Q: What does RPBE give for F2 Sr1 (Fm-3m) (CaF2-type, under pure shear stress on (001) along [110]) (remark: the same calculation in r2SCAN missed its lab check; in r2SCAN an instability sets in before the peak)?
A: The theoretical strength in shear τ_th (first local maximum of the Cauchy stress) is 3.59 GPa.

Q: What does DFT-PBEsol give for C1 Si1 (P63mc) (6H, (0001)[2-1-10] shear, all other stress components relaxed) (remark: the same calculation in r2SCAN missed its lab check)?
A: The theoretical strength in shear τ_th (first local maximum of the Cauchy stress) is 29.5 GPa.

Q: What does RPBE give for Co (P63/mmc) (sheared along [1-100] on the (0001) plane with hydrostatic pressure held at 8 GPa, remaining stresses relaxed, stress and strain referenced to the hydrostatically compressed crystal) (remark: not checked against measurements)?
A: The theoretical strength in shear τ_th (first local maximum of the Cauchy stress) is 6.52 GPa and the engineering shear strain γ_m corresponding to the stress maximum is 8.6 %.